{"formula": "gaseous CoCp(CO)(thf)", "case": "name: carbonyl(cyclopentadienyl)(tetrahydrofuran)cobalt", "xc": "ωB97M-V//ωB97X-D3(BJ)", "remark": "not checked against measurements; spin-contaminated", "vertical detachment energy of the anion (weakly bound fragments) [eV]": 1.60}
{"formula": "gaseous Mo(PMe3)", "case": "name: (trimethylphosphine)molybdenum", "xc": "CCSD(T)//ωB97X-D3(BJ)", "remark": "not checked against measurements", "vertical detachment energy of the anion (weakly bound fragments) [eV]": 0.85}